{"compound": "Co transport along the (11-22)/[1-100] symmetric tilt grain boundary in hexagonal close-packed Ru", "method": "r2SCAN meta-GGA", "remark": "this method missed its lab check", "Q ∥ [1-100] (incl. any defect formation) [eV]": 4.18, "Q ∥ [11-2-3] (incl. any defect formation) [eV]": 3.53, "activation energy in the easiest direction minus the bulk value [eV]": -1.27, "activation energy in the easiest direction minus the bulk value, plus the segregation energy [eV]": -1.43}
{"compound": "N transport along the symmetric Σ13 (431)[-111] tilt grain boundary in bcc Mo", "method": "DFT (PBEsol)", "remark": "the same calculation in r2SCAN missed its lab check", "Q ∥ [-111] (incl. any defect formation) [eV]": 0.92, "Q ∥ [2-57] (incl. any defect formation) [eV]": 1.36, "activation energy in the easiest direction minus the bulk value [eV]": 0.13, "activation energy in the easiest direction minus the bulk value, plus the segregation energy [eV]": -1.53}